DFT results

We ran DFT (PBE) on Co4La3ScTe4 (space group P-43m, no. 215) (remark: doubtful: the cell and its end members may not have kept one structure) and found that its E_mix (ref. ScCoTe and LaCoTe, both F-43m) is 40.00 meV/atom.